With transition-state theory with Eckart tunneling on CCSD(T)//ωB97X-D3(BJ), we obtain for the protolytic elimination of HCl from GeCl₂F₂ + HF to form GeClF₃ in the gas phase (remark: the same calculation in ωB97M-V missed its lab check on rates; its basis overbinds saddles with such heavy atoms, so the barrier is probably too low) a decadic logarithm of the reaction rate constant in cm³ per molecule per second at 100 °C in the high-pressure limit of -28.4, a decadic logarithm of the reaction rate constant in cm³ per molecule per second at 200 °C in the high-pressure limit of -25.2, a decadic logarithm of the reaction rate constant in cm³ per molecule per second at 300 °C in the high-pressure limit of -23.0 and a decadic logarithm of the reaction rate constant in cm³ per molecule per second at 400 °C in the high-pressure limit of -21.5. With transition-state theory with Eckart tunneling on CCSD(T)//ωB97X-D3(BJ), we obtain for the protolytic elimination of CH₄ from AlH(CH₃O)(CH₃) + CH₃OH to form AlH(CH₃O)₂ in the gas phase (remark: the same calculation in ωB97M-V missed its lab check on rates; overstated, as the saddle lies below the reactants) a decadic logarithm of the reaction rate constant in cm³ per molecule per second at 100 °C in the high-pressure limit of -13.4, a decadic logarithm of the reaction rate constant in cm³ per molecule per second at 200 °C in the high-pressure limit of -13.6, a decadic logarithm of the reaction rate constant in cm³ per molecule per second at 300 °C in the high-pressure limit of -13.7 and a decadic logarithm of the reaction rate constant in cm³ per molecule per second at 400 °C in the high-pressure limit of -13.8. With transition-state theory with Eckart tunneling on ωB97M-V//ωB97X-D3(BJ), we obtain for the formation of PtH(GeH₃)(CH₃)₂(CO)₂ from Pt(CH₃)₂(CO)₂ and GeH₄ by gas-phase oxidative addition (remark: this method missed its lab check on rates; may be far slower at low pressure) a decadic logarithm of the reaction rate constant in cm³ per molecule per second at 100 °C in the high-pressure limit of -25.9, a decadic logarithm of the reaction rate constant in cm³ per molecule per second at 200 °C in the high-pressure limit of -23.3, a decadic logarithm of the reaction rate constant in cm³ per molecule per second at 300 °C in the high-pressure limit of -21.6 and a decadic logarithm of the reaction rate constant in cm³ per molecule per second at 400 °C in the high-pressure limit of -20.4. With transition-state theory with Eckart tunneling on ωB97M-V//ωB97X-D3(BJ), we obtain for the gas-phase protolysis RhCp(CO)2 + CH3SH → Rh(CH3S)(CO)2 + CpH (remark: this method missed its lab check on rates; part of the path wasn't followed, so the barrier may be higher) a decadic logarithm of the reaction rate constant in cm³ per molecule per second at 100 °C in the high-pressure limit of -26.3, a decadic logarithm of the reaction rate constant in cm³ per molecule per second at 200 °C in the high-pressure limit of -23.9, a decadic logarithm of the reaction rate constant in cm³ per molecule per second at 300 °C in the high-pressure limit of -22.3 and a decadic logarithm of the reaction rate constant in cm³ per molecule per second at 400 °C in the high-pressure limit of -21.1. Calculations on the protolytic elimination of HCl from WO(CH₃O)₂Cl₂ + CH₃OH to form WO(CH₃O)₃Cl in the gas phase with transition-state theory with Eckart tunneling on PBE0-D3(BJ)//ωB97X-D3(BJ) (remark: the same calculation in ωB97M-V missed its lab check on rates; overstated, as the saddle lies below the reactants) yield a decadic logarithm of the reaction rate constant in cm³ per molecule per second at 100 °C in the high-pressure limit of -13.6, a decadic logarithm of the reaction rate constant in cm³ per molecule per second at 200 °C in the high-pressure limit of -13.8, a decadic logarithm of the reaction rate constant in cm³ per molecule per second at 300 °C in the high-pressure limit of -13.9 and a decadic logarithm of the reaction rate constant in cm³ per molecule per second at 400 °C in the high-pressure limit of -13.9. Calculations on gas-phase silyl group transfer between NbCl₅ and Si₂Cl₆ producing Nb(SiCl₃)Cl₄ and SiCl₄ with transition-state theory with Eckart tunneling on PBE0-D3(BJ)//ωB97X-D3(BJ) (remark: not checked against measurements) yield a decadic logarithm of the reaction rate constant in cm³ per molecule per second at 100 °C in the high-pressure limit of -38.6, a decadic logarithm of the reaction rate constant in cm³ per molecule per second at 200 °C in the high-pressure limit of -33.8, a decadic logarithm of the reaction rate constant in cm³ per molecule per second at 300 °C in the high-pressure limit of -30.6 and a decadic logarithm of the reaction rate constant in cm³ per molecule per second at 400 °C in the high-pressure limit of -28.3. Calculations on the gas-phase oxygen transfer Ir(hfac)(CO)2 + N2O → IrO(hfac)(CO)2 + N2 (hfac: hexafluoroacetylacetonate) with transition-state theory with Eckart tunneling on PBE0-D3(BJ)//ωB97X-D3(BJ) (remark: the same calculation in ωB97M-V missed its lab check on rates; a far lower saddle may exist) yield a decadic logarithm of the reaction rate constant in cm³ per molecule per second at 100 °C in the high-pressure limit of -40.7, a decadic logarithm of the reaction rate constant in cm³ per molecule per second at 200 °C in the high-pressure limit of -34.9, a decadic logarithm of the reaction rate constant in cm³ per molecule per second at 300 °C in the high-pressure limit of -31.1 and a decadic logarithm of the reaction rate constant in cm³ per molecule per second at 400 °C in the high-pressure limit of -28.4. Calculations on the gas-phase ligand exchange SiHCl(CH3)2 + BH3 → SiH2ClCH3 + BH2CH3 with transition-state theory with Eckart tunneling on ωB97M-V//ωB97X-D3(BJ) (remark: not checked against measurements) yield a decadic logarithm of the reaction rate constant in cm³ per molecule per second at 100 °C in the high-pressure limit of -22.0, a decadic logarithm of the reaction rate constant in cm³ per molecule per second at 200 °C in the high-pressure limit of -20.4, a decadic logarithm of the reaction rate constant in cm³ per molecule per second at 300 °C in the high-pressure limit of -19.3 and a decadic logarithm of the reaction rate constant in cm³ per molecule per second at 400 °C in the high-pressure limit of -18.5. With transition-state theory with Eckart tunneling on PW6B95-D3(BJ)//ωB97X-D3(BJ), we obtain for the formation of IrH(SiH₃)₂(CO)₃ from IrH(CO)₃ and Si₂H₆ by gas-phase oxidative addition (remark: the same calculation in ωB97M-V missed its lab check on rates; may be far slower at low pressure) a decadic logarithm of the reaction rate constant in cm³ per molecule per second at 100 °C in the high-pressure limit of -16.6, a decadic logarithm of the reaction rate constant in cm³ per molecule per second at 200 °C in the high-pressure limit of -16.2, a decadic logarithm of the reaction rate constant in cm³ per molecule per second at 300 °C in the high-pressure limit of -15.9 and a decadic logarithm of the reaction rate constant in cm³ per molecule per second at 400 °C in the high-pressure limit of -15.7. With transition-state theory with Eckart tunneling on ωB97M-V//ωB97X-D3(BJ), we obtain for the gas-phase abstraction Nb(CH3)3Cl2 + Cl → Nb(CH2)(CH3)2Cl2 + HCl (remark: not checked against measurements) a decadic logarithm of the reaction rate constant in cm³ per molecule per second at 100 °C in the high-pressure limit of -10.2, a decadic logarithm of the reaction rate constant in cm³ per molecule per second at 200 °C in the high-pressure limit of -10.4, a decadic logarithm of the reaction rate constant in cm³ per molecule per second at 300 °C in the high-pressure limit of -10.5 and a decadic logarithm of the reaction rate constant in cm³ per molecule per second at 400 °C in the high-pressure limit of -10.6. Calculations on the gas-phase ligand exchange MoO2(acac)2 + BCl3 → MoO2(acac)Cl + BCl2OC(CH3)(CHC(CH3)(O)) (acac: acetylacetonate) with transition-state theory with Eckart tunneling on PBE0-D3(BJ)//ωB97X-D3(BJ) (remark: not checked against measurements; part of the path wasn't followed, so the barrier may be higher) yield a decadic logarithm of the reaction rate constant in cm³ per molecule per second at 100 °C in the high-pressure limit of -19.7, a decadic logarithm of the reaction rate constant in cm³ per molecule per second at 200 °C in the high-pressure limit of -18.8, a decadic logarithm of the reaction rate constant in cm³ per molecule per second at 300 °C in the high-pressure limit of -18.3 and a decadic logarithm of the reaction rate constant in cm³ per molecule per second at 400 °C in the high-pressure limit of -17.8. With transition-state theory with Eckart tunneling on PBE0-D3(BJ)//ωB97X-D3(BJ), we obtain for the vapor-phase ligand metathesis of WO(C₂H₅)F₃ with Zn(C₂H₅)₂ giving WO(C₂H₅)₂F₂ and Zn(C₂H₅)F (remark: not checked against measurements; overstated, as the saddle lies below the reactants) a decadic logarithm of the reaction rate constant in cm³ per molecule per second at 100 °C in the high-pressure limit of -16.7, a decadic logarithm of the reaction rate constant in cm³ per molecule per second at 200 °C in the high-pressure limit of -16.6, a decadic logarithm of the reaction rate constant in cm³ per molecule per second at 300 °C in the high-pressure limit of -16.6 and a decadic logarithm of the reaction rate constant in cm³ per molecule per second at 400 °C in the high-pressure limit of -16.5. Calculations on the gas-phase protolysis SiH3N(CH3)2 + (CH3)3CNH2 → SiH2(N(CH3)2)(NHC(CH3)3) + H2 with transition-state theory with Eckart tunneling on ωB97M-V//ωB97X-D3(BJ) (remark: this method missed its lab check on rates) yield a decadic logarithm of the reaction rate constant in cm³ per molecule per second at 100 °C in the high-pressure limit of -34.5, a decadic logarithm of the reaction rate constant in cm³ per molecule per second at 200 °C in the high-pressure limit of -30.8, a decadic logarithm of the reaction rate constant in cm³ per molecule per second at 300 °C in the high-pressure limit of -28.3 and a decadic logarithm of the reaction rate constant in cm³ per molecule per second at 400 °C in the high-pressure limit of -26.5. Calculations on the gas-phase oxygen transfer RhH(CO)3 + N2O → RhH(O)(CO)3 + N2 with transition-state theory with Eckart tunneling on ωB97M-V//ωB97X-D3(BJ) (remark: this method missed its lab check on rates; part of the path wasn't followed, so the barrier may be higher; a far lower saddle may exist) yield a decadic logarithm of the reaction rate constant in cm³ per molecule per second at 100 °C in the high-pressure limit of -39.5, a decadic logarithm of the reaction rate constant in cm³ per molecule per second at 200 °C in the high-pressure limit of -33.8, a decadic logarithm of the reaction rate constant in cm³ per molecule per second at 300 °C in the high-pressure limit of -30.0 and a decadic logarithm of the reaction rate constant in cm³ per molecule per second at 400 °C in the high-pressure limit of -27.4. With transition-state theory with Eckart tunneling on r2SCAN-D4//ωB97X-D3(BJ), we obtain for the gas-phase ligand exchange Rh(C2H4)2(acac) + GeH4 → RhH(C2H4)2 + GeH3OC(CH3)(CHC(CH3)(O)) (acac: acetylacetonate) (remark: not checked against measurements; a far lower saddle may exist) a decadic logarithm of the reaction rate constant in cm³ per molecule per second at 100 °C in the high-pressure limit of -31.6, a decadic logarithm of the reaction rate constant in cm³ per molecule per second at 200 °C in the high-pressure limit of -27.7, a decadic logarithm of the reaction rate constant in cm³ per molecule per second at 300 °C in the high-pressure limit of -25.2 and a decadic logarithm of the reaction rate constant in cm³ per molecule per second at 400 °C in the high-pressure limit of -23.4. Calculations on the vapor-phase silylation Co(acac)2 + SiHCl₃ → Co(SiCl₃)(acac) + Hacac (Hacac: acetylacetone (enol), acac: acetylacetonate) with transition-state theory with Eckart tunneling on PW6B95-D3(BJ)//ωB97X-D3(BJ) (remark: not checked against measurements) yield a decadic logarithm of the reaction rate constant in cm³ per molecule per second at 100 °C in the high-pressure limit of -33.3, a decadic logarithm of the reaction rate constant in cm³ per molecule per second at 200 °C in the high-pressure limit of -29.4, a decadic logarithm of the reaction rate constant in cm³ per molecule per second at 300 °C in the high-pressure limit of -26.8 and a decadic logarithm of the reaction rate constant in cm³ per molecule per second at 400 °C in the high-pressure limit of -25.0. With transition-state theory with Eckart tunneling on ωB97M-V//ωB97X-D3(BJ), we obtain for the gas-phase oxidative addition Pt(CH2CHCH2)2 + CH3OH → PtH(CH2CHCH2)2(CH3O) (remark: this method missed its lab check on rates; may be far slower at low pressure) a decadic logarithm of the reaction rate constant in cm³ per molecule per second at 100 °C in the high-pressure limit of -40.8, a decadic logarithm of the reaction rate constant in cm³ per molecule per second at 200 °C in the high-pressure limit of -35.1, a decadic logarithm of the reaction rate constant in cm³ per molecule per second at 300 °C in the high-pressure limit of -31.3 and a decadic logarithm of the reaction rate constant in cm³ per molecule per second at 400 °C in the high-pressure limit of -28.6. Calculations on the protolytic elimination of HCl from SnCl₂F₂ + HF to form SnClF₃ in the gas phase with transition-state theory with Eckart tunneling on r2SCAN-D4//ωB97X-D3(BJ) (remark: the same calculation in ωB97M-V missed its lab check on rates) yield a decadic logarithm of the reaction rate constant in cm³ per molecule per second at 100 °C in the high-pressure limit of -17.6, a decadic logarithm of the reaction rate constant in cm³ per molecule per second at 200 °C in the high-pressure limit of -16.7, a decadic logarithm of the reaction rate constant in cm³ per molecule per second at 300 °C in the high-pressure limit of -16.0 and a decadic logarithm of the reaction rate constant in cm³ per molecule per second at 400 °C in the high-pressure limit of -15.5. Calculations on the protolysis reaction MoBr₄(g) + HN(CH₃)₂(g) → Mo(N(CH₃)₂)Br₃(g) + HBr(g) with transition-state theory with Eckart tunneling on ωB97M-V//ωB97X-D3(BJ) (remark: this method missed its lab check on rates) yield a decadic logarithm of the reaction rate constant in cm³ per molecule per second at 100 °C in the high-pressure limit of -18.2, a decadic logarithm of the reaction rate constant in cm³ per molecule per second at 200 °C in the high-pressure limit of -17.3, a decadic logarithm of the reaction rate constant in cm³ per molecule per second at 300 °C in the high-pressure limit of -16.7 and a decadic logarithm of the reaction rate constant in cm³ per molecule per second at 400 °C in the high-pressure limit of -16.2. With transition-state theory with Eckart tunneling on ωB97M-V//ωB97X-D3(BJ), we obtain for the gas-phase silylation reaction Sc(N(CH₃)₂)3 + Si₂H₆ → Sc(N(CH₃)₂)2(SiH₃) + SiH₃N(CH₃)₂ (remark: not checked against measurements; overstated, as the saddle lies below the reactants) a decadic logarithm of the reaction rate constant in cm³ per molecule per second at 100 °C in the high-pressure limit of -14.6, a decadic logarithm of the reaction rate constant in cm³ per molecule per second at 200 °C in the high-pressure limit of -14.7, a decadic logarithm of the reaction rate constant in cm³ per molecule per second at 300 °C in the high-pressure limit of -14.8 and a decadic logarithm of the reaction rate constant in cm³ per molecule per second at 400 °C in the high-pressure limit of -14.9. Calculations on gas-phase silyl group transfer between WOF₄ and Si₂Cl₆ producing WO(SiCl₃)F₃ and SiCl₃F with transition-state theory with Eckart tunneling on PBE0-D3(BJ)//ωB97X-D3(BJ) (remark: not checked against measurements) yield a decadic logarithm of the reaction rate constant in cm³ per molecule per second at 100 °C in the high-pressure limit of -39.0, a decadic logarithm of the reaction rate constant in cm³ per molecule per second at 200 °C in the high-pressure limit of -34.1, a decadic logarithm of the reaction rate constant in cm³ per molecule per second at 300 °C in the high-pressure limit of -30.8 and a decadic logarithm of the reaction rate constant in cm³ per molecule per second at 400 °C in the high-pressure limit of -28.4. With transition-state theory with Eckart tunneling on ωB97M-V//ωB97X-D3(BJ), we obtain for the protolytic elimination of C₂H₆ from Ga(C₂H₅)(CH₃O)₂ + CH₃OH to form Ga(CH₃O)₃ in the gas phase (remark: this method missed its lab check on rates) a decadic logarithm of the reaction rate constant in cm³ per molecule per second at 100 °C in the high-pressure limit of -23.3, a decadic logarithm of the reaction rate constant in cm³ per molecule per second at 200 °C in the high-pressure limit of -21.6, a decadic logarithm of the reaction rate constant in cm³ per molecule per second at 300 °C in the high-pressure limit of -20.4 and a decadic logarithm of the reaction rate constant in cm³ per molecule per second at 400 °C in the high-pressure limit of -19.5. Calculations on the gas-phase protolysis Pt(MeCp)(CH3)3 + CH3CH2OH → Pt(CH3CH2O)(CH3)3 + MeCpH (MeCpH: 1-methylcyclopentadiene) with transition-state theory with Eckart tunneling on r2SCAN-D4//ωB97X-D3(BJ) (remark: the same calculation in ωB97M-V missed its lab check on rates) yield a decadic logarithm of the reaction rate constant in cm³ per molecule per second at 100 °C in the high-pressure limit of -25.9, a decadic logarithm of the reaction rate constant in cm³ per molecule per second at 200 °C in the high-pressure limit of -22.3, a decadic logarithm of the reaction rate constant in cm³ per molecule per second at 300 °C in the high-pressure limit of -20.8 and a decadic logarithm of the reaction rate constant in cm³ per molecule per second at 400 °C in the high-pressure limit of -19.9. Calculations on the gas-phase ligand exchange TiCpCl3 + AlH3 → TiHCl3 + AlH2Cp with transition-state theory with Eckart tunneling on ωB97M-V//ωB97X-D3(BJ) (remark: not checked against measurements; in ωB97M-V at 300 °C it's limited by the products' separation, so only an upper bound; one step's saddle wasn't found in DFT) yield a decadic logarithm of the reaction rate constant in cm³ per molecule per second at 100 °C in the high-pressure limit of -22.6, a decadic logarithm of the reaction rate constant in cm³ per molecule per second at 200 °C in the high-pressure limit of -19.5, a decadic logarithm of the reaction rate constant in cm³ per molecule per second at 300 °C in the high-pressure limit of -17.7 and a decadic logarithm of the reaction rate constant in cm³ per molecule per second at 400 °C in the high-pressure limit of -16.8. Calculations on the formation of RuHCl₂I(CO)₂ from RuCl₂(CO)₂ and HI by gas-phase oxidative addition with transition-state theory with Eckart tunneling on ωB97M-V//ωB97X-D3(BJ) (remark: this method missed its lab check on rates; one step's saddle wasn't found in DFT; may be far slower at low pressure) yield a decadic logarithm of the reaction rate constant in cm³ per molecule per second at 100 °C in the high-pressure limit of -20.4, a decadic logarithm of the reaction rate constant in cm³ per molecule per second at 200 °C in the high-pressure limit of -18.8, a decadic logarithm of the reaction rate constant in cm³ per molecule per second at 300 °C in the high-pressure limit of -17.8 and a decadic logarithm of the reaction rate constant in cm³ per molecule per second at 400 °C in the high-pressure limit of -17.0. With transition-state theory with Eckart tunneling on r2SCAN-D4//ωB97X-D3(BJ), we obtain for the gas-phase metathesis of Ti(CH₃)Cl₃ with SiH₃N(CH₃)₂ to form Ti(N(CH₃)₂)Cl₃ and SiH₃CH₃ (remark: not checked against measurements) a decadic logarithm of the reaction rate constant in cm³ per molecule per second at 100 °C in the high-pressure limit of -25.4, a decadic logarithm of the reaction rate constant in cm³ per molecule per second at 200 °C in the high-pressure limit of -23.7, a decadic logarithm of the reaction rate constant in cm³ per molecule per second at 300 °C in the high-pressure limit of -22.5 and a decadic logarithm of the reaction rate constant in cm³ per molecule per second at 400 °C in the high-pressure limit of -21.7. With transition-state theory with Eckart tunneling on PW6B95-D3(BJ)//ωB97X-D3(BJ), we obtain for the gas-phase protolysis Ru(C2H5)Cp(CO)2 + CH₃SH → Ru(C₂H₅)(CH₃S)(CO)₂ + CpH (remark: the same calculation in ωB97M-V missed its lab check on rates; part of the path wasn't followed, so the barrier may be higher) a decadic logarithm of the reaction rate constant in cm³ per molecule per second at 100 °C in the high-pressure limit of -31.7, a decadic logarithm of the reaction rate constant in cm³ per molecule per second at 200 °C in the high-pressure limit of -28.2, a decadic logarithm of the reaction rate constant in cm³ per molecule per second at 300 °C in the high-pressure limit of -25.9 and a decadic logarithm of the reaction rate constant in cm³ per molecule per second at 400 °C in the high-pressure limit of -24.2. With transition-state theory with Eckart tunneling on CCSD(T)//ωB97X-D3(BJ), we obtain for the gas-phase protolysis Ta(CH3)3Cl2 + PH3 → Ta(CH3)2(PH2)Cl2 + CH4 (remark: the same calculation in ωB97M-V missed its lab check on rates; its basis overbinds saddles with such heavy atoms, so the barrier is probably too low) a decadic logarithm of the reaction rate constant in cm³ per molecule per second at 100 °C in the high-pressure limit of -27.3, a decadic logarithm of the reaction rate constant in cm³ per molecule per second at 200 °C in the high-pressure limit of -24.5, a decadic logarithm of the reaction rate constant in cm³ per molecule per second at 300 °C in the high-pressure limit of -22.7 and a decadic logarithm of the reaction rate constant in cm³ per molecule per second at 400 °C in the high-pressure limit of -21.3. Calculations on the gas-phase ligand metathesis Sb(N(CH₃)₂)3 + BH₃ → SbH(N(CH₃)₂)2 + BH₂N(CH₃)₂ with transition-state theory with Eckart tunneling on r2SCAN-D4//ωB97X-D3(BJ) (remark: not checked against measurements; in ωB97M-V at 300 °C it's limited by collisions, so only an upper bound; overstated, as the saddle lies below the reactants) yield a decadic logarithm of the reaction rate constant in cm³ per molecule per second at 100 °C in the high-pressure limit of -9.2, a decadic logarithm of the reaction rate constant in cm³ per molecule per second at 200 °C in the high-pressure limit of -9.2, a decadic logarithm of the reaction rate constant in cm³ per molecule per second at 300 °C in the high-pressure limit of -9.1 and a decadic logarithm of the reaction rate constant in cm³ per molecule per second at 400 °C in the high-pressure limit of -9.1. Calculations on the gas-phase protolysis ReF6 + N2H4 → Re(NH2NH)F5 + HF with transition-state theory with Eckart tunneling on ωB97M-V//ωB97X-D3(BJ) (remark: this method missed its lab check on rates; strong spin-orbit coupling is left out) yield a decadic logarithm of the reaction rate constant in cm³ per molecule per second at 100 °C in the high-pressure limit of -17.3, a decadic logarithm of the reaction rate constant in cm³ per molecule per second at 200 °C in the high-pressure limit of -16.9, a decadic logarithm of the reaction rate constant in cm³ per molecule per second at 300 °C in the high-pressure limit of -16.6 and a decadic logarithm of the reaction rate constant in cm³ per molecule per second at 400 °C in the high-pressure limit of -16.3. With transition-state theory with Eckart tunneling on ωB97M-V//ωB97X-D3(BJ), we obtain for the gas-phase protolytic release of EtCpH from (EtCp)Rh(CO)2 by N₂H₄, leaving Rh(NH₂NH)(CO)₂ (EtCpH: 1-ethylcyclopentadiene) (remark: this method missed its lab check on rates) a decadic logarithm of the reaction rate constant in cm³ per molecule per second at 100 °C in the high-pressure limit of -32.5, a decadic logarithm of the reaction rate constant in cm³ per molecule per second at 200 °C in the high-pressure limit of -28.7, a decadic logarithm of the reaction rate constant in cm³ per molecule per second at 300 °C in the high-pressure limit of -26.2 and a decadic logarithm of the reaction rate constant in cm³ per molecule per second at 400 °C in the high-pressure limit of -24.5. With transition-state theory with Eckart tunneling on PBE0-D3(BJ)//ωB97X-D3(BJ), we obtain for the protolytic elimination of HCl from Ti(CH₃)Cl₃ + HI to form Ti(CH₃)Cl₂I in the gas phase (remark: the same calculation in ωB97M-V missed its lab check on rates) a decadic logarithm of the reaction rate constant in cm³ per molecule per second at 100 °C in the high-pressure limit of -19.5, a decadic logarithm of the reaction rate constant in cm³ per molecule per second at 200 °C in the high-pressure limit of -18.1, a decadic logarithm of the reaction rate constant in cm³ per molecule per second at 300 °C in the high-pressure limit of -17.1 and a decadic logarithm of the reaction rate constant in cm³ per molecule per second at 400 °C in the high-pressure limit of -16.4.